compound  case  theory  remark  smallest-magnitude principal value of the ¹¹B hyperfine tensor [MHz]  intermediate-magnitude principal value of the ¹¹B hyperfine tensor [MHz]  boron-11 HFC principal value (largest in magnitude) [MHz]  core-polarization contribution to the ¹¹B isotropic hyperfine coupling constant [MHz]
c-BN  pair made of a C-on-B substitution and a C-on-B substitution (C_B–C_B), charge -1, spin 1/2, about C1 symmetry, nucleus: B with 4 N at 1.55 to 1.61 Å, 2.65 Å from the atom with the most spin  HSE06  this charge is never the stable one; in a test radical the isotropic part was over 25% off the all-electron value  15.7  16.2  21.8  -1.63